We ran r2SCAN on Ni$_4$YGe$_2$ (P4$_2$/mnm) and found that its energy of formation is -0.5 eV per atom.

We ran HSEsol on SnCdRb$_2$S$_4$ (I-42m) and found that its energy of formation is -1.0 eV per atom.

We ran r2SCAN on V$_2$Ti$_3$Ge$_3$ (P6$_3$/mcm) and found that its energy of formation is -0.7 eV per atom.

When La$_5$Te$_7$ (C2/m) is calculated with r2SCAN, the energy of formation is -1.9 eV per atom.

We ran r2SCAN+rVV10 on Al$_3$InP$_4$ (P-43m) and found that its energy of formation is -0.6 eV per atom.

When Sn$_2$IrCa (Cmcm) is calculated with optB86b-vdW, the energy of formation is -0.6 eV per atom.

We ran HSE06 on CuGeSiP$_3$ (Cm) and found that its energy of formation is -0.2 eV per atom.

When BiTi$_2$ (I4/mmm) (NM calculation) is calculated with r2SCAN, the energy of formation is -0.2 eV per atom.

When CdMg$_2$Se$_3$ (Cmc2$_1$) is calculated with r2SCAN, the energy of formation is -1.2 eV per atom.

When Co$_2$As$_2$O$_5$ (P-1) is calculated with r2SCAN+U, the energy of formation is -1.3 eV per atom.

When Ti$_3$Sr$_2$O$_8$ (C2/m) is calculated with HSE06, the energy of formation is -3.2 eV per atom.

We ran r2SCAN+U on FeBi$_2$NaO$_6$ (R3) and found that its energy of formation is -1.4 eV per atom.